DFT results

According to DFT (PBEsol), AgC2N3 in Pnma, #62 ((001) in-plane biaxial strain of -1%) has a lowest ω_opt(Γ) (< 0 if imaginary) of -38.06 cm-1, an average high-frequency dielectric constant of 3.706 and an orientationally averaged refractive index in the long-wavelength limit of 1.925.